First-principles data

gaseous RhFCl, name: chlorofluororhodium by ωB97M-V//ωB97X-D3(BJ) (remark: the doublet is spin-contaminated, so the true gap may differ much) → electronic spin-state splitting E_doublet − E_quartet 0.48 eV
bare, unpassivated (0001) surface of the α polymorph of Al2O3, C atom (bonded to 3 H and N; one of 6 alike) of intact adsorbed SiH(NMe2)3, coverage 0.73 per nm² by r2SCAN+rVV10 → smallest bonded C–H distance 1.09 Å, longest C–H bond 1.11 Å, C–N bond length 1.44 Å, vertical distance above the highest heavy atom of the adsorbate-free surface 2.5 Å
gas-phase reaction PMe2(NEtMe) → PMe2 + NEtMe by a collision-limit estimate on CCSD(T)//PBE0-D3(BJ) (remark: not checked against measurements) → common logarithm of an upper bound on the high-pressure-limit rate constant in s⁻¹ at 200 °C -12.1, common logarithm of an upper bound on the high-pressure-limit rate constant in s⁻¹ at 300 °C -6.5, common logarithm of an upper bound on the high-pressure-limit rate constant in s⁻¹ at 400 °C -2.6
Si-doped Al(111) (one substitutional Si in the topmost layer) by rev-vdW-DF2 → Si height above the topmost atoms of the clean surface -0.22 Å, deviation of the silicon atom from the regular lattice position 0.22 Å, d_min(Si–Al) 2.74 Å, net charge on silicon (Bader partitioning) -1.18 e, maximum displacement of the host atoms 0.04 Å
the gas-phase dissociative ionization e⁻ + FeCpCl → FeCp + Cl⁺ + 2 e⁻ by B2GP-PLYP-D3(BJ)//ωB97X-D3(BJ) (remark: not checked against measurements; a ground state's spin is unsure) → minimum energy thermochemically required for the reaction at 0 K 17.60 eV
amorphous In-Zn-O with In:Zn = 1:2, Zn atom (bonded to 5 O; to 4 O without the defect; 3.27 Å from the defect) at interstitial H (charge -1; as H on metal; nearest metals Zn at 1.6 Å, In at 2.3 Å, In at 2.5 Å, Zn at 2.8 Å and In at 3.1 Å) by HSE06 on r2SCAN geometries (remark: such values missed their lab check; a learned potential made the glass; the structure isn't a minimum in HSE06; usually not the lowest form at this charge; includes a lasting rearrangement of the glass) → ⁶⁷Zn NMR quadrupolar coupling parameter C_Q 11.9 MHz
In-Ga-Zn oxide (amorphous, 3:1:2 metal atomic ratio), O atom (neighbours Ga at 1.88 Å (which has 4 O), Zn at 1.96 Å (4 O), In at 2.22 Å (6 O), In at 2.33 Å (5 O); 4.13 Å from the defect) at an O vacancy holding one H (charge 0; as H on metal; the missing O was bonded to 2 In, 1 Ga and 1 Zn; nearest metals Zn at 1.9 Å, Ga at 2.0 Å, In at 2.1 Å, In at 2.2 Å and Ga at 3.7 Å) by r²SCAN (remark: not checked against measurements; a learned potential made the glass; it may ionize in a larger cell; this form is never the stable one in HSE06) → isotropic component of the ¹⁷O hyperfine tensor -54.6 MHz, ¹⁷O HFC tensor principal value of least magnitude -48.2 MHz, ¹⁷O HFC tensor principal value of intermediate magnitude -48.3 MHz, principal ¹⁷O hyperfine coupling constant of largest magnitude -67.3 MHz
O vacancy filled by one H in amorphous In-Ga-Zn oxide, In:Ga:Zn atomic ratio 4:1:1, 17 sampled sites that can trap electrons, Fermi level at the conduction band minimum by r²SCAN (remark: a learned potential made the glass; not checked against measurements) → fraction of sites with stable charge state +1 100 %
B2 adsorbed on Co/Si-terminated CoSi(100) by rev-vdW-DF2 (remark: this method missed its lab check; the surface itself rearranges) → E_form using BH3 gas and H2 gas as references -1.68 eV
reaction 3/2 [RhCl(CO)2]2(g) + 11/2 SiH4(g) → Rh3Si4(s) + 3/2 SiCl2(g) + 6 CO(g) + 11 H2(g) by ωB97M-V with measured sublimation enthalpies and rev-vdW-DF2's formation energy of the solid (remark: this method missed its lab check) → enthalpy of reaction at 298 K -4.11 eV
B2 adspecies on the Al termination of Al3Ta(110) by r2SCAN+rVV10//rev-vdW-DF2 (remark: the same calculation in rev-vdW-DF2 missed its lab check) → E_form using BH3 gas and H2 gas as references -0.49 eV
Si(111) whose top-layer Si atoms each carry one H, etch step (*Si)GeH2F + HF(g) → *SiH + GeH2F2(g) (HF breaking the last Ge-Si back bond), 1.15 nm² cell by ωB97M-V//r2SCAN+rVV10 (remark: not checked against measurements) → E_ads before reaction (negative = bound) -0.40 eV, reaction energy from the separated reactants to the separated products -0.19 eV, reaction energy before product desorption, relative to the separated reactants -0.32 eV, energy of the desorbed gaseous product relative to its adsorbed state 0.13 eV
O-vacancy defect near the Al2O3–4H-SiC(0001) interface, 1.8 Å into the amorphous Al2O3 from interface 2, the C face, (000-1), of 4H-SiC against Al2O3, at a site bonded to 3 Al by HISS (remark: one site in one model; the same calculation in HSE06 missed its lab check) → Fermi level above the 4H-SiC VBM at which charge states +1 and 0 have equal formation energy 1.69 eV
monoclinic P21/c Hf0.5Zr0.5O2 co-doped with Y (6.25%) and Ta (6.25%) on the cation sublattice, clamped to the polar phase's (001) plane at 0% biaxial strain, in its own lowest orientation, one quasi-random Hf14Zr14Y2Ta2O64 cell by HSE06 on r2SCAN+rVV10 geometries (remark: not checked against measurements) → theoretical E_gap (counting any defect levels) 5.21 eV
the aqueous cleavage of the Ge-O bond of Ge(OH)3-OSiH3 (a cluster model of SiGe's oxide) by HO2⁻ (keeping its O-O bond), 3 further explicit waters, etchant at 1 mol/L, associative path by B3LYP-D4/C-PCM (remark: this method missed its lab check) → increase in Gibbs energy at 25 °C across the pair of points setting the barrier in ωB97M-V 36.5 kJ mol⁻¹
gas-phase reaction AlH2(NEtMe) → AlH(NEtMe) + H by PBE0-D3(BJ) (remark: not checked against measurements) → bond dissociation enthalpy at 298 K 336.4 kJ mol⁻¹, entropy of reaction at 298 K and 1 bar 108 J/(mol K)
c-In2O3, Li_i, charge +1, no free-carrier scattering by HSE06 (partly with r2SCAN force constants) + T-matrix and Boltzmann transport (remark: the same calculation in r2SCAN missed its lab check on dopants that give free carriers; the defect's scattering is probably a little low) → lattice thermal conductivity (LTC) with 1 × 10^17 defects/cm^3 at room temperature 12.8 W/(m·K), phonon heat conductivity for 1 × 10¹⁸ defects per cubic centimetre at room temperature 12.7 W/(m·K), phonon thermal conductivity at room temperature and a defect density of 1 × 10¹⁹ cm⁻³ 12.7 W/(m·K), 300 K lattice thermal conductivity at a defect density of 1E20 cm-3 12.0 W/(m·K), phonon thermal conductivity at room temperature and a defect density of 1 × 10²¹ cm⁻³ 9.20 W/(m·K)
an isolated pair of neutral Pd and Ag atoms, lowest electronic state found, relative to the separate atoms by scalar-relativistic ωB97M-V (remark: not checked against measurements) → E_int at R = 0.35 Å 8489.5 eV, E_int at R = 0.4 Å 5824.4 eV, E_int at R = 0.45 Å 4174.3 eV, E_int at R = 0.5 Å 3092.2 eV, E_int at R = 0.6 Å 1764.5 eV, E_int at R = 0.7 Å 1008.8 eV
uncovered (110) face of molybdenum, band of the antisymmetric C-H stretch of CH3 bonded to C (2 modes per cell) at the reacting site after the step EtSH → SEt* + H* (EtSH dissociates at a bond to H), 1.1 nm² cell by GGA-PBEsol (remark: not checked against measurements; the product may have lower forms) → infrared intensity per cell for polarization perpendicular to the surface 2.5 km/mol
Al3Sc [Pm-3m], P_i by PBEsol + defect scattering theory (remark: not checked against measurements; a host atom left its site as it relaxed) → residual resistivity per atomic percent in the dilute limit 16.2 μΩ cm per at.%
full-Heusler ScNi2In, r2SCAN structure by r2SCAN + Boltzmann transport with a constant mean free path (remark: this method missed its lab check) → normal Hall coefficient at 295 K (low field, negative for n-type conduction) 1.02 ×10⁻¹⁰ m³/C
bare W(110) surface versus an amorphous Si3N4 surface with 4.3 NH2 per nm² and 4.3 NH per nm², initial uptake of MoOF4 after the inhibitor acetic acid (100 Pa; a full layer wherever it stays), precursor at 10 Pa by transition-state theory on optB88-vdW//r2SCAN+rVV10 (no better than guessing on published processes) (remark: r2SCAN+rVV10 missed its lab check on sticking probabilities; first steps on ideal surfaces, not a film's selectivity; one patch of a glass that a learned potential made; the slab has a lower form; this approach missed its lab check on selectivity; uptake on Si3N4 is rough; uptake on W(110) is rough) → log10(R_W(110)/R_Si3N4) for uptake at 400 °C -9.8
clean (110) facet of W, reaction MoOF4 → MoF4* + O* at a full inhibitor layer of acetylacetone (enol) (bound by Hacac → C5H7O2* + ½ H2; 2.7 per nm²), less one molecule per cell,, 1.48 nm² cell by r2SCAN+rVV10 → reacting Mo···O separation at the transition state 2.28 Å, reacting Mo···W separation at the transition state 2.43 Å, reacting O···W separation at the transition state 2.02 Å
amorphous form of InGaZnO4, O atom (bonded to 2 In and 2 Zn; 3.25 Å from the defect) at an O vacancy (charge 0; the missing O was bonded to 1 In, 1 Ga and 1 Zn; nearest metals Zn at 1.7 Å, Ga at 1.7 Å, In at 2.5 Å, Ga at 2.6 Å and In at 2.9 Å) by r²SCAN (remark: such values missed their lab check; a learned potential made the glass; includes a lasting rearrangement of the glass) → ¹⁷O QCC (C_Q) 1.32 MHz, asymmetry parameter η of the electric field gradient tensor 0.82